First-principles data

r2SCAN+rVV10 predicts that rhombohedral Mg₃SeO₆ [#148] has an E_f of -2.2 eV atom⁻¹.
DFT-PBE gives the (100) surface of TiVO4 [Cmmm] (12.9 Å film) a density of states N(E) averaged over approximately EF ± 0.2 eV of 0.278 states/eV per atom, a spin polarization near the Fermi level of 99.55 % and a largest on-site spin moment of 0.946 μ_B.
DFT-PBE predicts that monoclinic NiPt₃Fe₂(001) surface [#10] (19.8-Å-thick slab) has a magnetic moment of 1.3 μB per atom.
DFT-r2SCAN gives a neutral Sn-on-Ge antisite (site 3 of 5) in Sn4Ge5Si5 [P1] (28-atom cell, from the pure elements) (remark: doubtful: it includes the strain energy of another functional's geometry) a defect formation enthalpy ΔHf of 0.1 eV.